DFT results

compound; case; method; remark; Arrhenius activation energy of the reaction from the adsorbed state (400 °C) [eV]; log10 of the rate constant of the reaction from the adsorbed state in s⁻¹ (400 °C); log10 of the reverse rate constant in s⁻¹ (400 °C); log10 of the reaction probability per collision (400 °C)
amorphous SiO2 with 4.1×10¹⁴ OH/cm²; "reaction O-H* + MoO2Cl2 → O-MoO2Cl* + HCl at a full inhibitor layer of hexamethyldisilazane (bound by SiMe3(NHSiMe3) + H* → SiC3H9* + SiC3H11N; 2.8 per nm²), 1.45 nm² supercell, gas pressure 10 Pa"; transition-state theory on ωB97M-V//r2SCAN+rVV10; "not checked against measurements; one patch of a glass that a learned potential made; the slab has a lower form; with estimated vibrations"; 1.01; 3.8; 7.4; -10.2